Computed values

Crystal  Space group  Functional  Volume [Å3/atom]
Rb₂Pt  Fm3̄m, #225  LAK  43